First-principles data

MnTiAsSb in P3m1, (11-20) surface, 7.5 Å film | PBEsol | calculated bandgap: 0.00 eV
Sn5MgO6, two-dimensional crystal | HSE06 | calculated bandgap: 3.53 eV